DFT results

TiNbTa4Ni2Al16 (Fmm2); r²SCAN; theoretical density 6.377 g cm⁻³; average nearest-neighbour interatomic distance 2.691 Å; unit-cell edge length a 7.853 Å; b 7.861 Å; length of lattice vector c 23.85 Å; average bond length from Ti to its 12 closest atoms 2.784 Å